First-principles data

compound  symmetry  system  functional  remark  result  experimental value
Ga₃Zn₃SbAs₂S₃  Cm, monoclinic  -  HSE06  -  calculated energy band gap 1.50 eV  -
Zn₂Cu₂Ca₃P₄  P3̄m1, trigonal  -4.5% uniaxial strain along [0001], other dimensions held  PBEsol  -  softest optical mode frequency at q = 0 (negative if unstable) 61.41 cm⁻¹  -
Sn₂Cr  P6₂22, hexagonal  -  PBEsol+DMFT  not the ground state  largest long-lived d-shell local moment in the paramagnetic state 4.186 Bohr magnetons; largest instantaneous d-shell magnetic moment 4.297 Bohr magnetons  -
NaAg2AlCl6  R3  -  PBEsol  -  formation enthalpy -1.17 eV per atom  -
Ga₂ZnZr  P4/mmm, tetragonal  -  PBEsol  -  softest optical mode frequency at q = 0 (negative if unstable) 122.8 cm⁻¹  -
Al₃Ru₂Rh  P4/mmm, tetragonal  -  PBEsol  -  c-axis resistivity–mean free path product 10.10 10⁻¹⁶ Ω m²  -
ordered In₀.₅Al₀.₅Ag₃  P4/mmm, tetragonal  -  r2SCAN+D3(BJ)  -  calculated energy band gap 0.00 eV  -
calcium nickel nitride (CaNiN)  P4₂/mmc, tetragonal  -  LDA  -  formation enthalpy -0.95 eV per atom  -
rhombohedral lithium niobate  R3c, rhombohedral  +1% biaxial strain in the (0001) plane  HSE06+BSE  -  binding energy of the lowest Q = 0 exciton 0.709 eV; first bright exciton energy EX 4.535 eV; n at 589 nm including e–h interaction 2.361  unstrained LiNbO3 (R3c): refractive index = 2.2 (at 1060 nm, 298 K)
ordered ScTe₀.₅Se₀.₅  P6̄m2, hexagonal  +4.5% uniaxial strain along [0001]  PBEsol  -  electrical resistivity at 300 K 47.7 μΩ-cm  -
ZnCd₂BeTe₄  R3m, rhombohedral  -  HSE06  -  softest optical mode frequency at q = 0 (negative if unstable) 28.35 cm⁻¹  -
HfTlLiF₆  P312, trigonal  -  r2SCAN+rVV10  -  volume 16.5 A^3/atom  -
SbP₃O₄F₄  P1, triclinic  -  r2SCAN+D4  -  volume 15.7 A^3/atom  -
Be₄PbSSe₄  I4̄m2, tetragonal  on the lattice of CdBe4SSe4  HSE06  -  softest optical mode frequency at q = 0 (negative if unstable) -28.72 cm⁻¹  -
HfZr2S3Se3  P3m1  -  HSE06+D3(BJ)  -  volume 22.5 A^3/atom  -
MgIn2TiO6  R3  -  HSE06  -  formation enthalpy -2.31 eV per atom  -